{"compound": "Ge2 Ta1 Ti1 V2", "space_group": "P4mm", "method": "PET-OMAD-S (machine-learned potential)", "ΔHf [eV atom⁻¹]": -0.5}
{"compound": "Br2 Cl2 In2 Sn1", "space_group": "C2/m", "method": "LDA", "remark": "doubtful: it includes the strain energy of another functional's geometry", "ΔHf [eV atom⁻¹]": -0.9}
{"compound": "Br2 Cl1 In1", "space_group": "P1", "method": "SOGGA11", "remark": "doubtful: it includes the strain energy of another functional's geometry", "ΔHf [eV atom⁻¹]": -0.8}
{"compound": "Mn1 Ni1 Pd1 Se6", "space_group": "P312", "method": "PBEsol", "remark": "not the ground state; doubtful: it includes the strain energy of another functional's geometry", "ΔHf [eV atom⁻¹]": -0.3}
{"compound": "Li2 O3 Pd1", "space_group": "C2/m", "method": "PBEsol", "ΔHf [eV atom⁻¹]": -1.4}
{"compound": "La2TaNb3Ru4", "space_group": "C222", "method": "BLYP", "remark": "doubtful: it includes the strain energy of another functional's geometry", "ΔHf [eV atom⁻¹]": -0.3}
{"compound": "Mo1 Ni1", "space_group": "P4/nmm", "method": "AM05", "ΔHf [eV atom⁻¹]": 0.1}
{"compound": "Co1 Ni7", "space_group": "Cmmm", "method": "PBEsol", "remark": "doubtful: it relaxed to a cell whose proportions differ from the given one's by over 8%", "ΔHf [eV atom⁻¹]": 0.0}